Within r2SCAN meta-GGA, Pt2CrW in Cmmm (remark: not the ground state) is found to have a heat of formation of -0.19 eV atom⁻¹.
La5LuSb6 in C2/m was studied in PET-MAD-S 1.6 (machine-learned potential), where its heat of formation equals -1.45 eV atom⁻¹.
Ba2AsTaO6 in Fm-3m was studied in HSE06 hybrid DFT (remark: doubtful: it includes the strain energy of another functional's geometry), where its heat of formation equals -2.54 eV atom⁻¹.
Within DFT (PBEsol), MgGa2Te4 in Ama2 is found to have a heat of formation of -0.40 eV atom⁻¹.
AgCu3 in Pmmn was studied in BEEF-vdW, where its heat of formation equals 0.08 eV atom⁻¹.
Within DFT (PBEsol), GaLi2Ca in Fm-3m is found to have a heat of formation of -0.22 eV atom⁻¹.
Within rev-vdW-DF2, PuZn2 in P6/mmm (remark: doubtful: it includes the strain energy of another functional's geometry) is found to have a heat of formation of -0.31 eV atom⁻¹.
Within r2SCAN+rVV10, SnInHf4 in Cmmm (remark: doubtful: it includes the strain energy of another functional's geometry) is found to have a heat of formation of -0.28 eV atom⁻¹.
AlMoTi2 in P4/mmm was studied in DFT (PBEsol), where its heat of formation equals -0.35 eV atom⁻¹.
Within DFT (PBEsol), HfPbLa2O6 in R3 is found to have a heat of formation of -3.05 eV atom⁻¹.
Within RPA@r2SCAN, CrVTi in Imma is found to have a heat of formation of 0.21 eV atom⁻¹.
TaMnPt6 in P4/mmm was studied in TM (remark: doubtful: it includes the strain energy of another functional's geometry), where its heat of formation equals -0.58 eV atom⁻¹.